Calculated properties

| crystal | symmetry | system | method | remark | smallest eigenvalue of the on-site force-constant matrix of Pb [eV/Å²] | intermediate principal on-site spring constant k$_{mid}$ of lead [eV/Å²] | on-site force constant of Pb along the stiffest direction [eV/Å²] |
|---|---|---|---|---|---|---|---|
| bixbyite In2O3 | Ia-3 | Pb on In's site, C2-symmetric In site, charge +1 | hybrid DFT (HSE06) | - | 18.3 | 22.7 | 26.3 |
| beta-Si$_3$N$_4$ | P6$_3$/m, #176 | Si-site Pb ($\mathrm{Pb_{Si}}$), neutral | hybrid DFT (HSE06) | its small supercell probably lowers the symmetry | 24.4 | 28.8 | 34.5 |